Calculated properties

compound & space group & functional & remark & B/G & P-wave velocity V$_P$ [km s⁻¹] & v$_t$ [km s⁻¹] & average elastic wave velocity v$_m$ [km s⁻¹] & Debye temperature T$_D$ [K] & amorphous limit of the lattice thermal conductivity [W m-1 K-1] \\
\hline
YC$_2$ (yttrium dicarbide) & C2/m & r²SCAN & metallic, and in good metals electrons carry most of the heat & 2.08 & 6.46 & 3.50 & 3.90 & 492 & 1.3 \\
BaLaGaO$_4$ & P2$_1$2$_1$2$_1$ & r²SCAN & - & 2.18 & 5.22 & 2.78 & 3.11 & 372 & 0.97 \\
Zr$_3$Mn$_8$Al & Cm & r²SCAN & metallic, and in good metals electrons carry most of the heat & 1.13 & 4.92 & 3.13 & 3.45 & 407 & 0.98 \\
SrNiP$_2$O$_7$ & P2$_1$/c & r2SCAN+U & - & 1.68 & 5.81 & 3.35 & 3.72 & 476 & 1.3 \\
La$_2$InBi$_5$ & Cmmm & r2SCAN+rVV10 & metallic, and in good metals electrons carry most of the heat & 4.04 & 2.77 & 1.19 & 1.35 & 129 & 0.30 \\
La5Co3 & P-1 & r²SCAN & metallic, and in good metals electrons carry most of the heat & 3.09 & 2.80 & 1.33 & 1.49 & 149 & 0.34 \\
LiMnPO4 & Cmcm & r2SCAN+U & - & 2.13 & 7.20 & 3.87 & 4.32 & 589 & 1.7 \\
Sc$_5$Ir$_4$Si$_{10}$ & P4/mbm & r²SCAN & metallic, and in good metals electrons carry most of the heat & 2.35 & 5.93 & 3.09 & 3.46 & 405 & 1.0 \\